Simulation summary

Crystal	Space group	Case	Functional	Result	lab value
LiN$_{9}$Na$_{2}$	No. 12	-	r2SCAN	direction-averaged optical dielectric constant 2.448; orientationally averaged refractive index in the long-wavelength limit 1.565	-
CaF$_{2}$	No. 136	-	PBEsol	min. optical phonon freq. at Γ (imag. as negative) 49.20 cm^-1; average κ$_{L}$ at 300 K 8.439 W/m-K; lattice thermal conductivity perpendicular to the c axis at 300 K 6.954 W/m-K; lattice contribution to the c-axis thermal conductivity at 300 K 11.41 W/m-K; Tr(κ$_{L}$)/3 at 300 K with zero isotopic mass variance 8.467 W/m-K	CaF2 (Fm-3m): thermal conductivity = 9.7 W/(m K) (Kodak Irtran 3); CaF2 (cubic, Fm-3m): thermal conductivity = 10 W/(m K); CaF2 (fluorite, Fm-3m): thermal conductivity = 9.5 W/(m K) (298 K, natural)
Al$_{2}$AsGa$_{3}$Sb$_{4}$	No. 160	-	HSE06	E$_{form}$ -0.28 eV per atom	-
InN$_{4}$Sc$_{3}$	No. 139	+2% uniaxial strain along [001], other dimensions held	r²SCAN0	calculated smallest direct gap 2.817 eV	-